DFT results

## Nb12Ta3Mo in Amm2
SG4 results
D(E) averaged from about 0.4 eV below to about 0.4 eV above EF: 1.307 states/eV per atom
ΔH_mix relative to Nb3Mo (I4/mmm) and Nb3Ta (I4/mmm): -1.179 meV atom⁻¹

## Zr2TiS2Se4 in P3m1, neutral missing selenium atom (v_Se) (site 2 of 4), 36 atoms/cell
rVV10 results
D(E) averaged from about 0.4 eV below to about 0.4 eV above EF: 0.461 states/eV per atom

## Ag7Cu in Cmmm
MVS results
D(E) averaged from about 0.4 eV below to about 0.4 eV above EF: 0.253 states/eV per atom

## BaAgBi in P-6m2, neutral missing bismuth atom (v_Bi), 24 atoms/cell
r2SCAN+SOC results
D(E) averaged from about 0.4 eV below to about 0.4 eV above EF: 0.309 states/eV per atom

## ordered ScTe0.5S0.5 in P63/mmc, neutral missing scandium atom (v_Sc), 32 atoms/cell
r2SCAN results
D(E) averaged from about 0.4 eV below to about 0.4 eV above EF: 0.418 states/eV per atom

## Pd5ZnSe in P4/mmm, chlorine-for-selenium substitution (Cl_Se), 1 out of 4
PBEsol results
D(E) averaged from about 0.4 eV below to about 0.4 eV above EF: 0.419 states/eV per atom

## CrSnO2 in P63/mmc, lead-for-tin substitution (Pb_Sn), 1 out of 8
r2SCAN results
D(E) averaged from about 0.4 eV below to about 0.4 eV above EF: 0.122 states/eV per atom
DOS spin polarization near EF: 9.54 %
net μ_spin per cell: 23.84 μ_B
highest spin moment of any atom: 2.632 μ_B

## Zr3V2C5 in R-3m
HSE06 results
remark: doubtful: the cell's symmetry or starting geometry may have kept it from a lower structure
D(E) averaged from about 0.4 eV below to about 0.4 eV above EF: 0.240 states/eV per atom

## Sr2AgGa in Amm2
r2SCAN+D4 results
D(E) averaged from about 0.4 eV below to about 0.4 eV above EF: 0.740 states/eV per atom

## La3RhAg2In3 in P31m
r2SCAN+SOC results
D(E) averaged from about 0.4 eV below to about 0.4 eV above EF: 0.834 states/eV per atom

## CoPtNi6 in P4/mmm
SOGGA results
D(E) averaged from about 0.4 eV below to about 0.4 eV above EF: 1.418 states/eV per atom
DOS spin polarization near EF: -59.71 %
highest spin moment of any atom: 1.794 μ_B

## SnZnCrSe4 in Imma, Ga substituting for Sn, 1 in 4
r2SCAN results
D(E) averaged from about 0.4 eV below to about 0.4 eV above EF: 0.267 states/eV per atom
DOS spin polarization near EF: 36.85 %
net μ_spin per cell: 11.56 μ_B
highest spin moment of any atom: 3.112 μ_B

## Pt9Cu3B5 in P-62m, neutral missing copper atom (v_Cu), 34 atoms/cell
HISS results
D(E) averaged from about 0.4 eV below to about 0.4 eV above EF: 0.150 states/eV per atom

## Mg2Ir5ZnB2 in P4/mbm, neutral boron on the magnesium site (B_Mg), 40 atoms/cell
HSE06 results
D(E) averaged from about 0.4 eV below to about 0.4 eV above EF: 0.219 states/eV per atom

## MgLa2Y in P4mm, hafnium-for-yttrium substitution (Hf_Y), 1 out of 8
PBEsol results
D(E) averaged from about 0.4 eV below to about 0.4 eV above EF: 1.209 states/eV per atom

## Ni8Al in I4/mmm, neutral missing nickel atom (v_Ni) (next to 2 Al and 10 Ni), 27 atoms/cell
PBEsol results
D(E) averaged from about 0.4 eV below to about 0.4 eV above EF: 1.480 states/eV per atom
DOS spin polarization near EF: -35.58 %
net μ_spin per cell: 8.037 μ_B
highest spin moment of any atom: 0.471 μ_B

## Sr2CuO3 in Immm, hydrogen-for-oxygen substitution (H_O) (next to 1 Cu), 1 out of 15
WC results
D(E) averaged from about 0.4 eV below to about 0.4 eV above EF: 0.174 states/eV per atom

## Cu6ZnO8 in Fm-3m, manganese-for-zinc substitution (Mn_Zn), 1 out of 4
r2SCAN results
remark: doubtful: the cells may be in different spin or electronic states, so their differences needn't come from the stated change
D(E) averaged from about 0.4 eV below to about 0.4 eV above EF: 0.351 states/eV per atom

## V8Ru in I4/mmm
HSE06 results
D(E) averaged from about 0.4 eV below to about 0.4 eV above EF: 0.931 states/eV per atom

## MoAs2 in Cmc21, neutral missing molybdenum atom (v_Mo), 36 atoms/cell
r2SCAN results
D(E) averaged from about 0.4 eV below to about 0.4 eV above EF: 0.286 states/eV per atom

## Sc8Ni6InSn in P2/m
PBEsol results
D(E) averaged from about 0.4 eV below to about 0.4 eV above EF: 0.694 states/eV per atom
arithmetic mean of the Voigt and Reuss shear moduli: 37.30 GPa
isotropic Young's modulus in the Voigt–Reuss–Hill (VRH) scheme: 100.2 GPa
largest normal-mode wavenumber at the simulation cell's Brillouin-zone center: 265.1 cm-1
VRH Poisson's ratio: 0.343
vL (polycrystal): 5.170 km s⁻¹

## Nb2Ni3Si in P63/mmc
SG4 results
D(E) averaged from about 0.4 eV below to about 0.4 eV above EF: 1.275 states/eV per atom

## Ge2Si5C in P3m1
vdW-DF2 results
D(E) averaged from about 0.4 eV below to about 0.4 eV above EF: 0.075 states/eV per atom

## Sr2AuGe3 in Fmmm, neutral missing germanium atom (v_Ge) (site 2 of 2), 24 atoms/cell
optB88-vdW results
D(E) averaged from about 0.4 eV below to about 0.4 eV above EF: 0.350 states/eV per atom